{"compound": "rhombohedral scandium(III) fluoride", "space_group": "R3̄c, #167", "system": "neutral F self-interstitial, calculated in a cell of 32 atoms", "method": "r2SCAN-L", "total magnetization of the cell [μ_B]": 1, "maximum local spin moment [μ_B]": 0.446}
{"compound": "HgZnC4N4Se4", "space_group": "P1", "system": "neutral Se interstitial, 28-atom cell", "method": "HSE06", "calculated maximum bandgap in the neighbourhood of the Fermi energy [eV]": 3.027, "calculated HOMO-LUMO gap [eV]": 3.027}
{"compound": "tantalum niobium telluride Ta₂Nb₃Te₄", "space_group": "Cm, #8", "method": "HSE12s", "volume per atom [A^3/atom]": 21.4}
{"compound": "yttrium copper silicide YCuSi", "space_group": "P6₃/mmc, #194", "system": "neutral Y self-interstitial, calculated in a cell of 24 atoms", "method": "LDA", "electronic DOS in a window of about ±0.4 eV centered on the Fermi energy [states/eV per atom]": 0.493}